Calculated properties

Zn4Ag3Co (P4/mmm, No. 123), (110) surface plane, 10.1 Å thick film; HSE; computed band gap 0.00 eV